Crystal & System & Method & Remark & Cu 2p3/2 core-level binding energy (CLBE, Fermi-level reference, aligned to one measured peak) [eV] & Cu 2p3/2 core-level shift with respect to the substrate line [eV] \\
\hline
clean (111) surface of copper & surface Cu atom (bonded to 9 Cu, and to O of the adsorbate; 0.1 Å above the adsorbate-free surface's top heavy atom; one of 3 alike) beside the adsorbed product of the step MoO2Cl2 → MoOCl2* + O*, surface coverage 1.14 nm⁻² & PBEsol ΔSCF on r2SCAN+rVV10 geometries & its lab check passed, but had no case like this; not fully relaxed in its magnetic state; the product may have lower forms & 932.42 & -0.40 \\